DFT results

formula	symmetry	case	theory	remark	surface energy [J/m2]
cristobalite-type aluminum orthophosphate	I-4	(1 0 0) surface plane, film thickness 7.6 Å	MACE-MPA-0 (machine-learned potential)	-	1.12
Zn2Mg2S3Se	P3m1	(11-20) surface plane, film thickness 7.9 Å	r²SCAN+SOC	doubtful: it includes the strain energy of another functional's geometry	0.53
tin(IV) sulfide (SnS2)	Fd-3m	(0 0 1) surface plane, film thickness 7.9 Å	PBE	-	0.29
AlSc2N3	Cmc21	(1 0 0) surface plane, film thickness 5.3 Å	PBEsol	-	1.58
TaSiC2	P63mc	(10-10) surface, 13.9 Å film	vdW-DF-cx	doubtful: it includes the strain energy of another functional's geometry	1.97
AlInZnO4	R3m	(11-20) surface plane, film thickness 6.6 Å	PET-MAD-S 1.6 (machine-learned potential)	-	1.28
orthorhombic strontium hafnate	Pnma	(1 0 0) surface plane, film thickness 8.7 Å	PBEsol	-	1.36
CuCo	C2/m	(1 0 0) surface plane, film thickness 4.0 Å	AM05	doubtful: it includes the strain energy of another functional's geometry	2.43
CoRu	R-3m	(11-20) surface plane, film thickness 7.7 Å	SevenNet-0 (machine-learned potential)	not the ground state	2.71
beta-AlGaO3	-	(1 0 0) surface plane, film thickness 5.9 Å	vdW-DF	doubtful: it includes the strain energy of another functional's geometry	0.81
L10 PtPd	P4/mmm	(1 0 1) surface plane, film thickness 9.0 Å	PET-OMAD-S (machine-learned potential)	-	1.61
wurtzite cadmium telluride	-	(10-10) surface plane, film thickness 4.0 Å	WC	doubtful: it includes the strain energy of another functional's geometry	0.22